DFT results

BaPo in Fm-3m, #225 by a thermal average over PBEsol's bands (fitted to HSE06's, with spin-orbit coupling) → hole conductivity effective mass (HSE06 bands) 0.394 m₀